First-principles data

amorphous HfO₂ with 6.7 OH/nm², reaction O-H* + HfCl4 → O-HfCl3* + HCl at a full inhibitor layer of CF3C2H4SH (bound by CF3C2H4SH + OH* → C3H4SF3* + H2O; 3.3 per nm²), 1.19 nm² supercell / r²SCAN+rVV10 (remark: not checked against measurements; one patch of a glass that a learned potential made) / reaction energy (from the separated reactants to the adsorbed products) -0.82 eV
bare TiN(100) surface, reaction Ru(tmm)(CO)3 → Ru(tmm)(CO)2* + CO* (Ru(tmm)(CO)3 = tricarbonyl(trimethylenemethane)ruthenium) at a full inhibitor layer of 1-hexyne (bound by BuCCH → C6H9* + ½ H2; 5.6 per nm²), less one molecule per cell,, 1.78 nm² supercell, gas pressure 10 Pa / transition-state theory on rev-vdW-DF2//r²SCAN+rVV10 (remark: not checked against measurements; from a constrained structure, not a true saddle; the top may be a constrained point on the way into the layer; with estimated vibrations) / Arrhenius activation energy of the reaction from the adsorbed state (250 °C) 0.83 eV / log10 of the rate constant of the reaction from the adsorbed state in s⁻¹ (250 °C) 4.0 / log10 of the reverse rate constant in s⁻¹ (250 °C) 10.0 / log10 of the forward rate per site in s⁻¹, ignoring the reverse reaction (250 °C) -5.9